Within DFT-r2SCAN, a Ga atom (bonded to 4 O; 3.80 Å from the defect) at an O vacancy holding one H (charge +1; as H on metal; the missing O was bonded to 3 Ga and 1 Zn; nearest metals Ga at 1.7 Å, Ga at 2.1 Å, Ga at 2.3 Å, Zn at 2.8 Å and Ga at 3.5 Å) in amorphous Ga-Zn-O with Ga:Zn = 5:1 (remark: such values missed their lab check; a learned potential made the glass) is found to have a quadrupole coupling C_Q of ⁷¹Ga of -18.6 MHz and a field-gradient asymmetry η of 0.53.
A Ga atom (bonded to 4 O at 1.81 to 1.90 Å) in amorphous In-Ga-O with In:Ga = 1:5 (quenched, defect-free, sample ID 4) was studied in DFT-r2SCAN (remark: such values missed their lab check; a learned potential made the glass), where its quadrupole coupling C_Q of ⁷¹Ga equals 16.7 MHz and its field-gradient asymmetry η equals 0.81.